Calculated properties

When orthorhombic Ta₃Co₄Ge₄ [#71] is calculated with rSCAN, the density of states within about 0.4 eV of the Fermi level is 0.537 states/eV per atom.
We ran GGA-PBEsol on tetragonal BiAsO₄ [#141] and found that its static permittivity is 23.
We ran WC on tetragonal CrN [#139] (remark: doubtful: it includes the strain energy of another functional's geometry) and found that its energy of formation is -0.8 eV per atom. In experiments on CrN (Fm-3m), the formation enthalpy is -29.8 kcal/mol (298 K).
When tetragonal La₂Li₃AlGe₄ [#115] is calculated with PET-OMat-S (machine-learned potential) (remark: without LO-TO splitting), the top optical phonon is 453 cm⁻¹.